First-principles data

1. Ti3HfAs2 [I4mm, No. 107]: r2SCAN imaginary part of the interband dielectric function at 0.5 eV 49, imaginary part of the interband dielectric function at 0.75 eV 33, imaginary part of the interband dielectric function at 1 eV 32, imaginary part of the interband dielectric function at 1.25 eV 35, imaginary part of the interband dielectric function at 1.5 eV 27, imaginary part of the interband dielectric function at 2 eV 18
2. SnPdSc4O [Cmcm, No. 63]: r2SCAN imaginary part of the interband dielectric function at 0.5 eV 36, imaginary part of the interband dielectric function at 0.75 eV 35, imaginary part of the interband dielectric function at 1 eV 30, imaginary part of the interband dielectric function at 1.25 eV 18, imaginary part of the interband dielectric function at 1.5 eV 17, imaginary part of the interband dielectric function at 2 eV 21
3. MgSc3 [Immm, No. 71]: r2SCAN imaginary part of the interband dielectric function at 3 eV 6.9, imaginary part of the interband dielectric function at 5 eV 4.5
4. Zn9Pt2La [I4_1/amd, No. 141]: r2SCAN imaginary part of the interband dielectric function at 3 eV 12, imaginary part of the interband dielectric function at 5 eV 6.4
5. ZrCuAg2 [Pmm2]: r2SCAN imaginary part of the interband dielectric function at 3 eV 7.9, imaginary part of the interband dielectric function at 5 eV 7.3
6. Mg2Ga9Al [P4/mmm]: r2SCAN imaginary part of the interband dielectric function at 3 eV 6.4, imaginary part of the interband dielectric function at 5 eV 1.5
7. Ga2Sn3 [R-3c]: r2SCAN imaginary part of the interband dielectric function at 0.5 eV 201, imaginary part of the interband dielectric function at 0.75 eV 139, imaginary part of the interband dielectric function at 1 eV 84, imaginary part of the interband dielectric function at 1.25 eV 56, imaginary part of the interband dielectric function at 1.5 eV 44, imaginary part of the interband dielectric function at 2 eV 27
8. Zr3Sc2Si4 [P2_1/c, No. 14]: r2SCAN imaginary part of the interband dielectric function at 3 eV 13, imaginary part of the interband dielectric function at 5 eV 11
9. InV2Nb [P4/mmm, No. 123]: r2SCAN imaginary part of the interband dielectric function at 0.5 eV 23, imaginary part of the interband dielectric function at 0.75 eV 22, imaginary part of the interband dielectric function at 1 eV 23, imaginary part of the interband dielectric function at 1.25 eV 29, imaginary part of the interband dielectric function at 1.5 eV 25, imaginary part of the interband dielectric function at 2 eV 25
10. Al2Ag [P4/nmm, No. 129]: r2SCAN imaginary part of the interband dielectric function at 0.5 eV 87, imaginary part of the interband dielectric function at 0.75 eV 54, imaginary part of the interband dielectric function at 1 eV 56, imaginary part of the interband dielectric function at 1.25 eV 50, imaginary part of the interband dielectric function at 1.5 eV 43, imaginary part of the interband dielectric function at 2 eV 49
11. Ag2Pt2Ca5 [Cmce, No. 64]: r2SCAN imaginary part of the interband dielectric function at 0.5 eV 62, imaginary part of the interband dielectric function at 0.75 eV 46, imaginary part of the interband dielectric function at 1 eV 33, imaginary part of the interband dielectric function at 1.25 eV 21, imaginary part of the interband dielectric function at 1.5 eV 14, imaginary part of the interband dielectric function at 2 eV 9.7
12. Al2GaPdLa [Imm2, No. 44]: r2SCAN imaginary part of the interband dielectric function at 0.5 eV 50, imaginary part of the interband dielectric function at 0.75 eV 43, imaginary part of the interband dielectric function at 1 eV 34, imaginary part of the interband dielectric function at 1.25 eV 27, imaginary part of the interband dielectric function at 1.5 eV 29, imaginary part of the interband dielectric function at 2 eV 17
13. In3Pt7 [C2/m, No. 12]: r2SCAN imaginary part of the interband dielectric function at 3 eV 12, imaginary part of the interband dielectric function at 5 eV 6.8
14. Au3In [I4/mmm]: r2SCAN imaginary part of the interband dielectric function at 3 eV 6.2, imaginary part of the interband dielectric function at 5 eV 4.5
15. AlGa4Cu3Ca2 [P-4m2, No. 115]: r2SCAN imaginary part of the interband dielectric function at 0.5 eV 82, imaginary part of the interband dielectric function at 0.75 eV 45, imaginary part of the interband dielectric function at 1 eV 24, imaginary part of the interband dielectric function at 1.25 eV 16, imaginary part of the interband dielectric function at 1.5 eV 16, imaginary part of the interband dielectric function at 2 eV 13
16. Al4CuRh3La2 [P-4m2, No. 115]: r2SCAN imaginary part of the interband dielectric function at 0.5 eV 80, imaginary part of the interband dielectric function at 0.75 eV 49, imaginary part of the interband dielectric function at 1 eV 39, imaginary part of the interband dielectric function at 1.25 eV 27, imaginary part of the interband dielectric function at 1.5 eV 20, imaginary part of the interband dielectric function at 2 eV 15
17. YIrPdIn [F-43m]: r2SCAN imaginary part of the interband dielectric function at 0.5 eV 65, imaginary part of the interband dielectric function at 0.75 eV 49, imaginary part of the interband dielectric function at 1 eV 41, imaginary part of the interband dielectric function at 1.25 eV 17, imaginary part of the interband dielectric function at 1.5 eV 14, imaginary part of the interband dielectric function at 2 eV 9.1
18. Ga4NiSr [Cmcm, No. 63]: r2SCAN imaginary part of the interband dielectric function at 0.5 eV 94, imaginary part of the interband dielectric function at 0.75 eV 57, imaginary part of the interband dielectric function at 1 eV 44, imaginary part of the interband dielectric function at 1.25 eV 40, imaginary part of the interband dielectric function at 1.5 eV 34, imaginary part of the interband dielectric function at 2 eV 21
19. In2Zn3Sr3 [Cmcm, No. 63]: r2SCAN imaginary part of the interband dielectric function at 0.5 eV 71, imaginary part of the interband dielectric function at 0.75 eV 35, imaginary part of the interband dielectric function at 1 eV 26, imaginary part of the interband dielectric function at 1.25 eV 25, imaginary part of the interband dielectric function at 1.5 eV 24, imaginary part of the interband dielectric function at 2 eV 16
20. AlNi7Ge2 [I4/mmm, No. 139]: r2SCAN imaginary part of the interband dielectric function at 0.5 eV 114, imaginary part of the interband dielectric function at 0.75 eV 51, imaginary part of the interband dielectric function at 1 eV 58, imaginary part of the interband dielectric function at 1.25 eV 45, imaginary part of the interband dielectric function at 1.5 eV 28, imaginary part of the interband dielectric function at 2 eV 16
21. La6P3TeSe2 [C2/m, No. 12]: r2SCAN+rVV10 imaginary part of the interband dielectric function at 3 eV 4.8, imaginary part of the interband dielectric function at 5 eV 8.3
22. NiCo9V2 [P4/mmm, No. 123]: r2SCAN imaginary part of the interband dielectric function at 0.5 eV 78, imaginary part of the interband dielectric function at 0.75 eV 60, imaginary part of the interband dielectric function at 1 eV 56, imaginary part of the interband dielectric function at 1.25 eV 54, imaginary part of the interband dielectric function at 1.5 eV 57, imaginary part of the interband dielectric function at 2 eV 32
23. GaZn2Zr2 [P4/mbm, No. 127]: r2SCAN imaginary part of the interband dielectric function at 3 eV 13, imaginary part of the interband dielectric function at 5 eV 12
24. YIr2Ga5 [Immm]: r2SCAN imaginary part of the interband dielectric function at 3 eV 15, imaginary part of the interband dielectric function at 5 eV 9.9